TiNb5W2Al4 in No. 107, [110]–[001] shear strain: +3.6% by r²SCAN => DOS within ~0.4 eV of EF 0.674 states/eV per atom, strain energy per atom 4.626 meV per atom, shear component of the stress tensor 2.517 GPa
BaZrSb2O8 in No. 164 by HLE16 => electron effective mass m* 0.66 m_e
La3LuCu4O4 in No. 107 by optPBE-vdW => heat of formation -1.97 eV atom⁻¹
HfNbBN in No. 160 by HSE12 => calculated bandgap 0.00 eV